Calculated properties

ωB97X-D3(BJ) predicts that the vapor-phase conversion of BHBr₂ and SiH₄ into BH₂Br and SiH₃Br by exchange of ligands has an activation entropy at 298 K and 1 bar (from separated reactants, singlet path) of -144.3 J/(mol K) and a zero-point contribution to the activation enthalpy (from separated reactants, singlet path) of 12.4 kJ/mol.
PBE0-D3(BJ) predicts that the gas-phase reaction AlH2(SiH3) → AlH + SiH4 (remark: not checked against measurements) has an activation entropy at 298 K and 1 bar (one step) of -13 J/(mol K).
ωB97X-D3(BJ) predicts that the gas-phase reaction Hf(MeCp)2(CH3)2 + Si(OH)2(OSiH3)2 → Hf(OSi(OH)(OSiH3)2)(MeCp)2(CH3) + CH4 (second reactant: a molecular model of a geminal silanol; surface modeled: silica) has an activation entropy at 298 K and 1 bar (from separated reactants, singlet path) of -230.3 J/(mol K) and a zero-point contribution to the activation enthalpy (from separated reactants, singlet path) of 5.2 kJ/mol.
ωB97X-D3(BJ) gives the gas-phase reaction of RhH(PF₃)₃ with CH₄ giving the oxidative-addition product RhH₂(CH₃)(PF₃)₃ an activation entropy at 298 K and 1 bar (from separated reactants, singlet path) of -133.0 J/(mol K) and a zero-point contribution to the activation enthalpy (from separated reactants, singlet path) of 0.1 kJ/mol.
ωB97X-D3(BJ) gives the gas-phase abstraction Pt(MeCp)(CH3)3 + Br → Pt(cyclo[C(CH2)CHCHCHCH])(CH3)3 + HBr an activation entropy at 298 K and 1 bar (from separated reactants, doublet path) of -126.7 J/(mol K) and a zero-point contribution to the activation enthalpy (from separated reactants, doublet path) of -16.6 kJ/mol.
ωB97X-D3(BJ) gives the gas-phase ligand exchange Mo((CH3)3CN)2(N(CH3)2)2 + SiH(CH3)3 → MoH((CH3)3CN)2(N(CH3)2) + Si(CH3)3(N(CH3)2) an activation entropy at 298 K and 1 bar (from separated reactants, singlet path) of -233.5 J/(mol K) and a zero-point contribution to the activation enthalpy (from separated reactants, singlet path) of 11.5 kJ/mol.
ωB97X-D3(BJ) gives the vapor-phase conversion of HfH₂Cl₂ and SiH₄ into HfH₃Cl and SiH₃Cl by exchange of ligands an activation entropy at 298 K and 1 bar (from separated reactants, singlet path) of -151.8 J/(mol K) and a zero-point contribution to the activation enthalpy (from separated reactants, singlet path) of 10.0 kJ/mol.
ωB97X-D3(BJ) predicts that the gas-phase oxidative addition Rh(MeCp) + CH3CH2I → Rh(C2H5)(MeCp)I has an activation entropy at 298 K and 1 bar (from separated reactants, triplet path) of -169.4 J/(mol K) and a zero-point contribution to the activation enthalpy (from separated reactants, triplet path) of -1.7 kJ/mol.
ωB97X-D3(BJ) predicts that the gas-phase protolysis SiCl(CH3)3 + CH3C(O)OH → SiCl(CH3)2(OC(CH3)(O)) + CH4 has an activation entropy at 298 K and 1 bar (from separated reactants, singlet path) of -184.2 J/(mol K) and a zero-point contribution to the activation enthalpy (from separated reactants, singlet path) of -3.3 kJ/mol.
ωB97X-D3(BJ) gives the protonolysis reaction SiH₂ClF(g) + HF(g) → SiH₂F₂(g) + HCl(g) an activation entropy at 298 K and 1 bar (from separated reactants, singlet path) of -137.1 J/(mol K) and a zero-point contribution to the activation enthalpy (from separated reactants, singlet path) of 4.2 kJ/mol.
ωB97X-D3(BJ) gives the gas-phase formation of Co(SiH₃)Cl and SiH₃Cl from CoCl₂ and Si₂H₆ by silylation an activation entropy at 298 K and 1 bar (from separated reactants, quartet path) of -146.0 J/(mol K) and a zero-point contribution to the activation enthalpy (from separated reactants, quartet path) of 5.4 kJ/mol.
ωB97X-D3(BJ) predicts that the protonolysis reaction SiH₃N(CH₃)₂(g) + (CH₃)₃CNH₂(g) → SiH₃NHC(CH₃)₃(g) + HN(CH₃)₂(g) has an activation entropy at 298 K and 1 bar (from separated reactants, singlet path) of -192.3 J/(mol K) and a zero-point contribution to the activation enthalpy (from separated reactants, singlet path) of -2.8 kJ/mol.
ωB97X-D3(BJ) gives the protonolysis reaction PtClI(CO)₂(g) + HI(g) → PtI₂(CO)₂(g) + HCl(g) an activation entropy at 298 K and 1 bar (from separated reactants, singlet path) of -147.0 J/(mol K) and a zero-point contribution to the activation enthalpy (from separated reactants, singlet path) of -3.3 kJ/mol.
ωB97X-D3(BJ) gives the vapor-phase conversion of SiHF₃ and AlH₃ into SiH₂F₂ and AlH₂F by exchange of ligands an activation entropy at 298 K and 1 bar (from separated reactants, singlet path) of -143.8 J/(mol K) and a zero-point contribution to the activation enthalpy (from separated reactants, singlet path) of 13.4 kJ/mol.
ωB97X-D3(BJ) (ωB97X-V for some structures) gives the protonolysis reaction WHCl₄(g) + H₂(g) → WH₂Cl₃(g) + HCl(g) an activation entropy at 298 K and 1 bar (from separated reactants, doublet path) of -120.4 J/(mol K) and a zero-point contribution to the activation enthalpy (from separated reactants, doublet path) of 8.6 kJ/mol.
ωB97X-D3(BJ) predicts that the protonolysis reaction GeCl₃NH₂(g) + NH₃(g) → GeCl₂(NH₂)₂(g) + HCl(g) has an activation entropy at 298 K and 1 bar (from separated reactants, singlet path) of -162.9 J/(mol K) and a zero-point contribution to the activation enthalpy (from separated reactants, singlet path) of 5.3 kJ/mol.
PBE0-D3(BJ) gives the gas-phase reaction Cu(iPr-amd) → CuH + CH3CH(CH3)NC(CH3)NC(CH3)CH3 (iPr-amd: N,N'-diisopropylacetamidinate) (remark: the same calculation in ωB97M-V missed its lab check on main-group barriers; the saddle lies below the separated products) an activation entropy at 298 K and 1 bar (one step) of -11 J/(mol K).
ωB97X-D3(BJ) gives the gas-phase abstraction Si(CH3)4 + CH3 → Si(CH2)(CH3)3 + CH4 an activation entropy at 298 K and 1 bar (from separated reactants, doublet path) of -107.2 J/(mol K) and a zero-point contribution to the activation enthalpy (from separated reactants, doublet path) of -2.7 kJ/mol.
ωB97X-D3(BJ) gives the gas-phase oxidative addition RuH2(PF3)3 + SiH2Cl2 → RuH2(SiH2Cl)Cl(PF3)3 an activation entropy at 298 K and 1 bar (from separated reactants, singlet path) of -199.9 J/(mol K) and a zero-point contribution to the activation enthalpy (from separated reactants, singlet path) of 6.2 kJ/mol.
ωB97X-D3(BJ) gives the gas-phase addition Mo((CH3)3CN)2(N(CH3)2)2 + HCl → Mo((CH3)3CNH)((CH3)3CN)(N(CH3)2)2Cl an activation entropy at 298 K and 1 bar (from separated reactants, singlet path) of -164.1 J/(mol K) and a zero-point contribution to the activation enthalpy (from separated reactants, singlet path) of 2.8 kJ/mol.
ωB97X-D3(BJ) predicts that the gas-phase protolysis Hf(N(CH3)2)3Cp + CH3OH → Hf(N(CH3)2)2(CH3O)Cp + HN(CH3)2 has an activation entropy at 298 K and 1 bar (from separated reactants, singlet path) of -196.0 J/(mol K) and a zero-point contribution to the activation enthalpy (from separated reactants, singlet path) of 2.5 kJ/mol.
ωB97X-D3(BJ) predicts that the gas-phase abstraction TiCpCl3 + SiCl3 → TiCpCl2 + SiCl4 has an activation entropy at 298 K and 1 bar (from separated reactants, doublet path) of -198.3 J/(mol K) and a zero-point contribution to the activation enthalpy (from separated reactants, doublet path) of 2.4 kJ/mol.
ωB97X-D3(BJ) gives gas-phase abstraction from B(CH₃)₃ by atomic bromine to form B(CH₂)(CH₃)₂ and HBr an activation entropy at 298 K and 1 bar (from separated reactants, doublet path) of -108.8 J/(mol K) and a zero-point contribution to the activation enthalpy (from separated reactants, doublet path) of -15.4 kJ/mol.
ωB97X-D3(BJ) predicts that the gas-phase ligand exchange Ti(CH3)Cl3 + BCl3 → TiCl4 + BCl2CH3 has an activation entropy at 298 K and 1 bar (from separated reactants, singlet path) of -183.2 J/(mol K) and a zero-point contribution to the activation enthalpy (from separated reactants, singlet path) of 4.8 kJ/mol.